Simulation summary

compound; symmetry; system; theory; remark; ¹¹⁹Sn isotropic hyperfine parameter [MHz]; anisotropic ¹¹⁹Sn hyperfine coupling constant b (A∥ = a + 2b) [MHz]
rutile SnO2; P42/mnm; C on O's site, charge -1, spin 1/2, about C2v symmetry, nucleus: Sn with 5 O at 2.06 to 2.12 Å and 1 C at 2.08 Å, 2.08 Å from the atom with the most spin, mean of 3 alike; DD-PBE0 on HSE06 geometries; the isotropic part lacks core polarization; 660; -13.0